First-principles data

We ran GGA-PBEsol on the (100) surface of D022 VAl3 (I4/mmm) (3.7 Å film) and found that its E$_{surf}$ is 2.06 J m⁻².
When the (10$\bar{1}$1) facet of titanium oxide TiO$_{2}$ (No. 152) (slab thickness = 7.8 Å) is calculated with SCAN (remark: doubtful: it includes the strain energy of another functional's geometry), the E$_{surf}$ is 0.31 J m⁻². Experimentally, TiO2 (rutile, P42/mnm) has a mean surface energy of 2.2 J/m² (anhydrous surface).
When monoclinic LiBO$_{2}$(010) (slab thickness = 6.6 Å) is calculated with GGA-PBEsol, the E$_{surf}$ is 0.61 J m⁻².
When the (101) surface of C16 Zr2Ni (I4/mcm) (4.1 Å film) is calculated with EAM (force field), the E$_{surf}$ is 1.96 J m⁻².
When SnGeO$_{4}$(001) (No. 113) (slab thickness = 18.3 Å) is calculated with GGA-PBEsol, the E$_{surf}$ is 2.36 J m⁻².
When the (001) facet of lithium aluminum silicide LiAlSi (No. 129) (slab thickness = 13.2 Å) is calculated with RPBE+D3, the E$_{surf}$ is 0.58 J m⁻².
We ran PET-OMat-S (machine-learned potential) on the (010) facet of lead tin sulfide Pb$_{3}$Sn$_{2}$S$_{5}$ (No. 12) (slab thickness = 8.4 Å) and found that its E$_{surf}$ is 0.18 J m⁻².
We ran GGA-PBEsol on the (11$\bar{2}$0) facet of Fe-Co compound FeCo$_{6}$ (No. 166) (slab thickness = 3.7 Å) and found that its E$_{surf}$ is 2.88 J m⁻².